BaGa2GeO6 in #146, R3 order with 33% unlike pairs / TM / electron effective mass: 0.39 m_e
rhombohedral UCdO4 / revTPSS (remark: doubtful) / electron effective mass: 3.78 m_e
AgHf2N3 in #164, on the lattice of NaHf2N3 / r2SCAN / electron effective mass: 0.62 m_e
Mg2SiS4 in P-3m1 / r2SCAN+D3(BJ) / electron effective mass: 0.34 m_e
LiAlZr2O6 in #25 / r2SCAN / electron effective mass: 0.57 m_e
CuAg3Zn2Si2S8 in #1 / r2SCAN / electron effective mass: 0.23 m_e
Sc3Ga2N5 in I-4m2 / SCAN+rVV10 / electron effective mass: 0.83 m_e
AuS2Cl in #20, +0.5% uniaxial strain along [100] / TASK / electron effective mass: 0.70 m_e
GeH3BCl5PSn in P21/m, at 1 GPa / r2SCAN+rVV10 / electron effective mass: 1.03 m_e
CS2 (carbon disulphide) in #136 / vdW-DF3-opt2 / electron effective mass: 1.04 m_e
C10H14O4Pt in #2 / HSE06+D3(BJ) (remark: doubtful) / electron effective mass: 2.59 m_e
SnO (stannous oxide) in #31, +1.8% shear strain between [001] and [010] / r2SCAN (remark: doubtful: the differences between the cells may be largely numerical noise or rounding) / electron effective mass: 0.35 m_e
ordered Cs0.5Rb0.5LaO2 in #187 / r2SCAN / electron effective mass: 0.63 m_e
BaPb2Te3 in #164, +0.5% biaxial strain in the (0001) plane / GLLB-SC / electron effective mass: 0.22 m_e
C14H10As4 in #2 / r2SCAN+D4 / electron effective mass: 0.57 m_e
MnZnSc4Se8 in #216 / mBJ / electron effective mass: 0.36 m_e
C2H6Mg in P21/c / r2SCAN+D3(BJ) / electron effective mass: 0.47 m_e
NaBSe2 in #122 / EV93 / electron effective mass: 0.70 m_e
Ga2S2Te in #109, -2% biaxial strain in the (110) plane / PBEsol / electron effective mass: 0.36 m_e
C10H4N2S2 in #14 / HSE06+D3(BJ) / electron effective mass: 2.45 m_e
ordered Na0.8Li0.2I in #166, +2% biaxial strain in the (11-20) plane, other dimensions held / PBEsol / electron effective mass: 0.27 m_e
HfPtS3Te in #156, +3% uniaxial strain along [0001] / MN15-L / electron effective mass: 0.68 m_e
KNiO6I in #149, +1.2% uniaxial strain along [0001] / PBEsol (remark: doubtful) / electron effective mass: 3.63 m_e
Mg4WTe3O16 in #5, -3% biaxial strain in the (001) plane, other dimensions held / r2SCAN / electron effective mass: 0.69 m_e